## orthorhombic CdSn$_3$O$_4$ (space group #38)
v2-sregTM results
density of states within about 0.2 eV of the Fermi level: 0.056 states/eV per atom

## trigonal NbWSSe$_3$ (space group #156)
HISS results
density of states within about 0.2 eV of the Fermi level: 0.355 states/eV per atom

## BaNi3Ag2 (space group P6/mmm), on the lattice of BaPt3Ag2
SCAN results
density of states within about 0.2 eV of the Fermi level: 0.433 states/eV per atom
spin polarisation near the Fermi level: -40.38 %
largest spin moment on one atom: 0.822 μB

## tetragonal NiAuSn (space group #139), -0.75% [100] uniaxial strain
PBEsol results
density of states within about 0.2 eV of the Fermi level: 0.659 states/eV per atom
energy relative to the unstrained cell: 0.314 meV/atom
uniaxial stress, positive in tension: -0.743 GPa

## Ca2Co2BSi (space group Immm), -3% biaxial strain in the (100) plane, other dimensions held
HSE06 results
density of states within about 0.2 eV of the Fermi level: 0.289 states/eV per atom
energy relative to the unstrained cell: 22.81 meV/atom
mean in-plane stress, positive in tension: -7.409 GPa

## Sc3Co (space group P63/mmc)
PBEsol results
density of states within about 0.2 eV of the Fermi level: 1.446 states/eV per atom

## 1T-palladium diselenide
PBEsol results
density of states within about 0.2 eV of the Fermi level: 0.416 states/eV per atom
mean Fermi velocity: 5.825 10⁵ m/s

## hexagonal magnesium diboride, under uniaxial strain of +3% in the [11$\bar{2}$0] direction, other dimensions fixed
r²SCAN results
density of states within about 0.2 eV of the Fermi level: 0.224 states/eV per atom
mean Fermi velocity: 8.617 10⁵ m/s
energy relative to the unstrained cell: 11.70 meV/atom
uniaxial stress, positive in tension: 12.54 GPa